formula; space group; case; method; result
GaTe0.636S0.364; #194; disordered solid solution; r2SCAN+rVV10; "average gallium–tellurium nearest-neighbour (NN) separation 2.65 Å; average gallium–sulfur nearest-neighbour (NN) separation 2.37 Å"
Ca4Hf4O11; Pm; (010) surface, ending in half a plane of Ca2O over 2 O; r2SCAN; calculated surface band gap 0.27 eV